First-principles data

[r²SCAN+rVV10] MnIr3 in I4/mmm, Fe substituting for Mn, 1 in 8: electronic DOS in a window of about ±0.4 eV centered on the Fermi energy = 0.802 states/eV per atom, spin polarization around the Fermi energy = 1.81 %, net spin magnetic moment per cell = 0.345 Bohr magnetons, maximum spin magnetic moment on a single atom = 3.546 Bohr magnetons
[GGA-PBEsol] hexagonal ZrHfCS in P63mc: electronic DOS in a window of about ±0.4 eV centered on the Fermi energy = 0.210 states/eV per atom
[SOGGA] Ba3CaMg in Cmcm: electronic DOS in a window of about ±0.4 eV centered on the Fermi energy = 1.433 states/eV per atom
[GGA-PBEsol] monoclinic In5Ag4 in C2/m, lead atom occupying an indium lattice site (Pb_In) (10-fold site), 1 out of 15: electronic DOS in a window of about ±0.4 eV centered on the Fermi energy = 0.327 states/eV per atom
[v2-sregTM] orthorhombic Al13Mg3 in Amm2 (remark: doubtful: the k-mesh, or the interpolation on it, may be too coarse): electronic DOS in a window of about ±0.4 eV centered on the Fermi energy = 0.333 states/eV per atom
[HSEsol] tetragonal CoTi4 in I4/m, iron atom occupying a cobalt lattice site (Fe_Co), 1 out of 5: electronic DOS in a window of about ±0.4 eV centered on the Fermi energy = 0.823 states/eV per atom
[r²SCAN] tetragonal CuPd6Nb in P4/mmm, neutral missing niobium atom (v_Nb), 32 atoms per supercell: electronic DOS in a window of about ±0.4 eV centered on the Fermi energy = 0.888 states/eV per atom
[LDA] monoclinic ordered Sn0.3Ge0.6Si0.1 in Cm, aluminum atom occupying a tin lattice site (Al_Sn) (site 1 of 3), 1 out of 9: electronic DOS in a window of about ±0.4 eV centered on the Fermi energy = 0.158 states/eV per atom
[LDA] cubic AgPtNb6 in Pm-3, lithium atom occupying a silver lattice site (Li_Ag), 1 out of 4: electronic DOS in a window of about ±0.4 eV centered on the Fermi energy = 1.041 states/eV per atom
[TASK] trigonal PdTiTe4 in P-3m1, neutral antisite tellurium on the palladium sublattice (Te_Pd), 24 atoms per supercell: electronic DOS in a window of about ±0.4 eV centered on the Fermi energy = 0.486 states/eV per atom
[r²SCAN+D3(BJ)] monoclinic VWMoSe6 in Cm: electronic DOS in a window of about ±0.4 eV centered on the Fermi energy = 0.172 states/eV per atom, spin polarization around the Fermi energy = -35.06 %, maximum spin magnetic moment on a single atom = 0.932 Bohr magnetons, mixing energy relative to Mo2VSe6 and W2VSe6 in the Cm structure = -11.88 meV per atom
[GGA-PBEsol] Sr3PdSn3Bi2 in P31m, neutral Sn vacancy, 27-atom cell: electronic DOS in a window of about ±0.4 eV centered on the Fermi energy = 0.444 states/eV per atom
[OFR2] trigonal IrZr6Te2 in P31m, neutral missing tellurium atom (v_Te), 27 atoms per supercell: electronic DOS in a window of about ±0.4 eV centered on the Fermi energy = 0.878 states/eV per atom
[GGA-PBEsol] ScPd5In2 in I4/mmm, neutral N interstitial, 32-atom cell: electronic DOS in a window of about ±0.4 eV centered on the Fermi energy = 0.328 states/eV per atom
[r²SCAN] tetragonal AuPtTi in I4mm, neutral antisite titanium on the gold sublattice (Ti_Au), 27 atoms per supercell: electronic DOS in a window of about ±0.4 eV centered on the Fermi energy = 0.638 states/eV per atom
[r²SCAN] tetragonal InCoRhHf in I-4m2, iron atom occupying a cobalt lattice site (Fe_Co), 1 out of 8: electronic DOS in a window of about ±0.4 eV centered on the Fermi energy = 0.351 states/eV per atom, net spin magnetic moment per cell = 0.051 Bohr magnetons, maximum spin magnetic moment on a single atom = 2.059 Bohr magnetons, spin polarization around the Fermi energy = -11.47 %